Computed values

[r²SCAN+rVV10] Al7BN8 (Cm, #8): volume = 9.8 Å³ per atom
[DFT (r2SCAN)] Cu3As5TeO18 (P321, #150): volume = 10.3 Å³ per atom
[DFT (r2SCAN)] intermetallic Au2HfAl (Fm-3m, #225), (211) surface: work function φ = 4.17 eV
[r²SCAN+D4] LiGeSeS (P2_1/c, #14): modulus of elasticity in shear = 15 GPa, Young's modulus = 37 GPa